DFT results

rhombohedral ordered Mg₀.₂Hg₀.₂Zn₀.₆Te (space group No. 160) was studied in optB88-vdW, where its atomic volume equals 31.6 Å³/atom.
Within MN15-L, RbCuSe (space group P-6m2) is found to have an electron band mass of 0.13 mₑ.
tetragonal Nb₂MoCo (space group No. 123) (+3.6% uniaxial strain along [001], other dimensions held) was studied in SevenNet-l3i5 (machine-learned potential), where its lowest q = 0 optical phonon frequency ν_opt (minus sign if imaginary) equals -59.79 1/cm.
tetragonal RbF₂ (space group No. 139) (+3% uniaxial strain along [100]) was studied in r²SCAN, where its atomic volume equals 18.9 Å³/atom.
tetragonal LiCd₂AlSe₄ (space group No. 82) (at 8 GPa) was studied in WC, where its calculated direct gap Eg,dir equals 1.929 eV.
Within GGA-PBEsol, tetragonal Sr₄Ir₄CdInSi₂ (space group No. 107) is found to have a lowest q = 0 optical phonon frequency ν_opt (minus sign if imaginary) of 54.06 1/cm.
Within HSE, Cu3Ag (space group P-6m2) (remark: without LO-TO splitting) is found to have a maximum zone-center phonon frequency (no LO-TO splitting) of 218 1/cm.
trigonal ScCuS₂ (space group No. 156) was studied in r²SCAN (remark: without LO-TO splitting), where its maximum zone-center phonon frequency (no LO-TO splitting) equals 371 1/cm.
tetragonal TiZrNi (space group No. 107) was studied in GGA-PBEsol, where its lowest q = 0 optical phonon frequency ν_opt (minus sign if imaginary) equals 141.6 1/cm.
tetragonal ordered CoGa₀.₅Al₀.₅ (space group No. 123) was studied in GGA-PBEsol, where its Debye temperature ΘD from the average sound velocity equals 520.6 K.
Within LC-ωPBE, cubic NaCdBi (space group No. 216) is found to have a calculated bandgap energy of 2.96 eV.
Within HSE, tetragonal LiAgSO₄ (space group No. 82) (remark: without LO-TO splitting) is found to have a maximum zone-center phonon frequency (no LO-TO splitting) of 1099 1/cm.